Simulation summary

[MACE-MPA-0 (machine-learned potential)] TiAl3 (C2/m), Na substituting for Ti, 1 in 8: substitutional energy = 2.3 eV
[PBE+D3(BJ)] monoclinic SnGe3Si2N8 (Pm): ΔHf = -0.3 eV atom⁻¹
[optB88-vdW] trigonal Mo2Ta2SSe7 (P3m1), arsenic dopant on a selenium site (site 4 of 7), 4.76% As-doped (remark: doubtful): mean density of states in a window of roughly ±0.4 eV centred on EF = 0.479 states/eV per atom
[PET-OMat-S (machine-learned potential)] TiNb2MoSi8 (C222), Ge substituting for Si (next to 1 Mo, 3 Nb, 9 Si and 1 Ti), 1 in 16: substitutional energy = 0.4 eV
[GGA-PBEsol] PdCd3 (Pm-3m), (111) surface, 7.2 Å film: surface formation energy = 0.8 J m-2
[GFN1-xTB (tight binding)] tetragonal Si3C (P-4m2), neutral missing silicon atom (next to 4 Si), calculated in a cell of 32 atoms: mean density of states in a window of roughly ±0.4 eV centred on EF = 0.079 states/eV per atom
[GGA-PBE] trigonal Cu6Br5Cl (P31m): V/N = 23 Å³ per atom
[GGA-PBE] CuPt-ordered Ga2PAs (R3m), neutral P vacancy, 28-atom cell, from the pure elements: E_f = 3.4 eV
[r²SCAN] ζ′-SnAu5, copper dopant on a gold site (next to 9 Au and 3 Sn), 5% Cu-doped (remark: doubtful): mean density of states in a window of roughly ±0.4 eV centred on EF = 0.245 states/eV per atom
[GGA-PBEsol] D019 Ir3W (remark: doubtful): mean density of states in a window of roughly ±0.2 eV centred on EF = 0.604 states/eV per atom
[GGA-PBE] Al4P3Sb (Pmm2): V/N = 23 Å³ per atom
[PBE+D3] MgCd4SSe4 (Imm2): hole effective mass mh* harmonically averaged over directions = 0.285 m_e
[GGA-PBEsol] W3MoTe8, 2D slab: mean NN distance = 2.708 Å, thickness between the outermost atoms = 3.617 Å, cell length a = 6.990 Å, average distance from Mo to its 6 nearest neighbors = 2.706 Å, average distance from W to its 6 nearest neighbors = 2.711 Å
[GGA-PBE] orthorhombic ZrHfO4 (Cmmm): V/N = 13 Å³ per atom
[HSE06] trigonal ZrHfS4 (P-3m1), phosphorus dopant on a sulfur site (site 3 of 4), on 1 of 24 sublattice sites: theoretical energy gap between occupied and unoccupied states = 0.000 eV
[MACE-MPA-0 (machine-learned potential)] trigonal ZnSiN2 (11-20) (P3m1), 9.1 Å thick: surface formation energy = 0.9 J m-2
[GGA-PBE] Zn2MgO3, film, in (010) orientation,, film thickness ~15 Å, {110}-oriented with respect to the parent cubic axes, Cu in place of the outermost Zn: net magnetization = 0.1 Bohr magnetons per atom
[LDA] cubic NbHf3N4 (Pm-3m): mean density of states in a window of roughly ±0.4 eV centred on EF = 0.387 states/eV per atom
[GGA-PBE] tetragonal Co2CuS4 (I41/amd), neutral antisite cobalt on the copper sublattice, calculated in a cell of 28 atoms: mean density of states in a window of roughly ±0.4 eV centred on EF = 0.536 states/eV per atom, spin polarization near the Fermi level = -1.92 %
[PET-OMat-S (machine-learned potential)] trigonal Si3Ge2Sn (P3m1): G_VRH = 39.93 GPa, polycrystalline Young's modulus (Hill) = 98.80 GPa, elastic constant C11 = 118.3 GPa, elastic constant C12 = 34.09 GPa, elastic constant C13 = 31.12 GPa, elastic constant C33 = 135.3 GPa
[optB86b-vdW] NbW2MoS8 (P-6m2), neutral W interstitial, 36-atom cell (remark: doubtful: the cells may differ in a second way, such as a distortion that only some of them made, so their differences needn't come from the stated change): mean density of states in a window of roughly ±0.4 eV centred on EF = 0.369 states/eV per atom
[LDA] YNbV5Sn6 (Cmm2): mean density of states in a window of roughly ±0.4 eV centred on EF = 0.661 states/eV per atom
[GGA-PBEsol] orthorhombic Zr2HfCaBa2O9 (Amm2) (remark: doubtful): hole effective mass mh* harmonically averaged over directions = 1.287 m_e
[GGA-PBEsol] trigonal SnPb2Se3 (11-20) (P-3m1), 4.3 Å thick: EA = 3.4 eV
[RPBE] TiNiSi2 (Pmn21), (100) surface, 5.7 Å film (remark: doubtful: it includes the strain energy of another functional's geometry): surface formation energy = 1.2 J m-2
[GGA-PBEsol] rhombohedral GaIn4P2As3 (11-20) (R3m), 8.4 Å thick: mean NN distance = 2.520 Å, separation of the film's two opposite outermost atomic planes = 7.133 Å, minimum distance between any two atoms = 2.351 Å
[RPBE] rhombohedral Zn3Mg3Se5O (R3), neutral missing zinc atom (site 2 of 3), calculated in a cell of 24 atoms (remark: doubtful: the moment doesn't fit the electron count, so bands are partly filled on this k-mesh): net spin magnetic moment per cell = 0.506 Bohr magnetons, maximum local spin moment = 0.081 Bohr magnetons
[r²SCAN] δ′-NbN (P63/mmc), neutral Nb vacancy, 36-atom cell: mean density of states in a window of roughly ±0.4 eV centred on EF = 0.237 states/eV per atom
[LDA] monoclinic PdPtS4 (P2/m) (remark: doubtful: it includes the strain energy of another functional's geometry): ΔHf = -0.5 eV atom⁻¹
[PET-OMat-S (machine-learned potential)] rhombohedral Y2Mg (R32), neutral antisite magnesium on the yttrium sublattice (next to 6 Mg and 6 Y), Y-rich limit, 24-atom supercell: E_f = 0.1 eV
[GGA-PBEsol] rhombohedral Y2NP (R-3m): cell length a = 3.653 Å, cell length c = 18.51 Å
[GGA-PBEsol] tetragonal SnSiGe2 (110) (I-42d), 10.3 Å thick hydrogen-passivated film: slab thickness between the outermost non-H nuclei = 8.383 Å, shortest distance between non-H atoms = 2.382 Å